PBE0-D3(BJ) predicts that gaseous Mg(C5Me5)2 has a Mg-C distance (centre to ligand) of 2.298 Å, an intrinsic atomic orbital charge on the central Mg of 1.79 e and a Bader charge on the central Mg of 1.69 e.

ωB97X-D3(BJ) gives gaseous Mg(CF3)2 (name: bis(trifluoromethyl)magnesium) a Mg-C distance (center to ligand) of 2.132 Å and a C-Mg-C angle of 179 degrees.

ωB97X-D3(BJ) predicts that gaseous MgEtCl (name: chloro(ethyl)magnesium) has a Mg-C distance (center to ligand) of 2.079 Å, a Mg-Cl distance of 2.192 Å and a C-Mg-Cl angle of 179 degrees.

PBE0-D3(BJ) predicts that gaseous MgCp(NEtMe) has a Mg-C distance (centre to ligand) of 2.312 Å, a Mg-N distance (centre to ligand) of 1.904 Å, an intrinsic atomic orbital charge on the central Mg of 1.68 e and a Bader charge on the central Mg of 1.69 e.

PBE0-D3(BJ) gives gaseous MgCp(OSiMe3) a Mg-C distance (centre to ligand) of 2.298 Å, a Mg-O distance (centre to ligand) of 1.790 Å, an intrinsic atomic orbital charge on the central Mg of 1.76 e and a Bader charge on the central Mg of 1.73 e.

PBE0-D3(BJ) predicts that gaseous Mg(vinyl)2 has a Mg-C distance (centre to ligand) of 2.072 Å, an intrinsic atomic orbital charge on the central Mg of 1.41 e and a Bader charge on the central Mg of 1.59 e.

ωB97X-D3(BJ) gives gaseous MgMeCl⁺ (doublet, cation of: chloro(methyl)magnesium) a Mg-C distance of 2.343 Å, a Mg-Cl distance of 2.117 Å and a C-Mg-Cl angle of 179 degrees.